First-principles data

LAK on r2SCAN geometries run on amorphous InGaZnO4 of low density (5.24 g/cm³), Ga atom (bonded to 4 O; 2.60 Å from the defect) at interstitial H (charge -1; as a hydroxyl; nearest metals Zn at 2.4 Å, Ga at 2.6 Å, In at 2.6 Å, In at 2.7 Å and Ga at 2.9 Å) (remark: such values missed their lab check; a learned potential made the glass; metals trap two of the electrons, and in HSE06 such forms are almost never as stable as charge +1; the sign means little, as η is near 1) finished: quadrupole coupling C_Q of ⁷¹Ga = 11.0 MHz
r2SCAN run on amorphous indium gallium zinc oxide with an atomic ratio of In:Ga:Zn = 3:1:2, Ga atom (bonded to 4 O; 3.00 Å from the defect) at interstitial H (charge +1; as a hydroxyl; nearest metals In at 2.6 Å, In at 2.7 Å, In at 2.7 Å, Zn at 2.9 Å and Ga at 3.0 Å) (remark: such values missed their lab check; a learned potential made the glass; the structure isn't a minimum in HSE06) finished: quadrupole coupling C_Q of ⁷¹Ga = -12.2 MHz, field-gradient asymmetry η = 0.67
r2SCAN with semicore states run on amorphous indium gallium zinc oxide with an atomic ratio of In:Ga:Zn = 2:2:1, Ga atom (bonded to 4 O at 1.82 to 1.92 Å), defect-free, quenched sample 5 (remark: such values missed their lab check; a learned potential made the glass) finished: quadrupole coupling C_Q of ⁷¹Ga = -21.6 MHz
r2SCAN run on amorphous indium gallium zinc oxide with an atomic ratio of In:Ga:Zn = 4:1:1, Ga atom (neighbours O at 1.89, 1.93, 1.94 and 2.05 Å; H at 1.63 Å; nearest metal Zn at 3.18 Å; 1.63 Å from the defect) at an O vacancy holding one H (charge -1; as H on metal; the missing O was bonded to 2 In and 2 Ga; nearest metals Ga at 1.8 Å, Ga at 2.2 Å, In at 2.3 Å, In at 2.3 Å and Ga at 3.4 Å) (remark: such values missed their lab check; a learned potential made the glass; the structure isn't a minimum in HSE06; it may ionize in a larger cell; metals trap two of the electrons, and in HSE06 such forms are almost never as stable as charge +1) finished: quadrupole coupling C_Q of ⁷¹Ga = 8.5 MHz, field-gradient asymmetry η = 0.57
LAK on r2SCAN geometries run on amorphous indium gallium zinc oxide with an atomic ratio of In:Ga:Zn = 1:2:1, Ga atom (bonded to 5 O; 3.82 Å from the defect) at interstitial H (charge +1; as a hydroxyl; nearest metals Ga at 2.4 Å, Ga at 2.4 Å, Ga at 2.7 Å, Ga at 2.8 Å and Ga at 3.2 Å) (remark: such values missed their lab check; a learned potential made the glass; includes a lasting rearrangement of the glass) finished: quadrupole coupling C_Q of ⁷¹Ga = 16.8 MHz
r2SCAN run on amorphous Ga-Zn oxide (Ga:Zn = 1:1), Ga atom (bonded to 4 O at 1.80 to 1.86 Å) (the higher in coupling of 2 such), defect-free, quenched sample 1 (remark: such values missed their lab check; a learned potential made the glass; the sign means little, as η is near 1) finished: quadrupole coupling C_Q of ⁷¹Ga = 13.8 MHz, field-gradient asymmetry η = 0.98
r2SCAN run on amorphous indium-gallium oxide (1:1 In:Ga), Ga atom (bonded to 4 O; 3.50 Å from the defect) at an O vacancy holding two H (charge +2; as one H on metal and a hydroxyl; the missing O was bonded to 2 In and 1 Ga; nearest metals Ga at 1.9 Å, In at 2.3 Å, In at 2.3 Å, Ga at 3.6 Å and In at 3.7 Å) (remark: such values missed their lab check; a learned potential made the glass) finished: quadrupole coupling C_Q of ⁷¹Ga = -19.0 MHz, field-gradient asymmetry η = 0.36
LAK on r2SCAN geometries run on amorphous Ga2O3, Ga atom (bonded to 5 O; 3.87 Å from the defect) at an O vacancy (charge 0; the missing O was bonded to 3 Ga; nearest metals Ga at 1.7 Å, Ga at 1.9 Å, Ga at 3.1 Å, Ga at 3.2 Å and Ga at 3.7 Å) (remark: such values missed their lab check; a learned potential made the glass; includes a lasting rearrangement of the glass) finished: quadrupole coupling C_Q of ⁷¹Ga = -20.5 MHz
HSE06 on r2SCAN geometries run on amorphous indium gallium zinc oxide with an atomic ratio of In:Ga:Zn = 1:3:2, Ga atom (bonded to 4 O at 1.84 to 1.86 Å), defect-free, quenched sample 2 (remark: such values missed their lab check; a learned potential made the glass) finished: quadrupole coupling C_Q of ⁷¹Ga = 14.0 MHz
LAK on r2SCAN geometries run on amorphous indium gallium zinc oxide with an atomic ratio of In:Ga:Zn = 1:3:6, Ga atom (bonded to 4 O; to 5 O without the defect; 2.19 Å from the defect) at an O vacancy holding one H (charge +1; as H on metal; the missing O was bonded to 2 In, 1 Ga and 1 Zn; nearest metals In at 1.8 Å, Zn at 2.2 Å, Ga at 2.2 Å, In at 2.5 Å and Zn at 3.4 Å) (remark: such values missed their lab check; a learned potential made the glass; includes a lasting rearrangement of the glass) finished: quadrupole coupling C_Q of ⁷¹Ga = 29.8 MHz
r2SCAN with semicore states run on amorphous gallium-zinc oxide (1:2 Ga:Zn), Ga atom (bonded to 4 O at 1.82 to 1.92 Å), defect-free, quenched sample 1 (remark: such values missed their lab check; a learned potential made the glass) finished: quadrupole coupling C_Q of ⁷¹Ga = 17.6 MHz
HSE06 on r2SCAN geometries run on amorphous indium-gallium oxide (2:1 In:Ga), Ga atom (bonded to 5 O at 1.86 to 2.00 Å), defect-free, quenched sample 2 (remark: such values missed their lab check; a learned potential made the glass) finished: quadrupole coupling C_Q of ⁷¹Ga = 9.4 MHz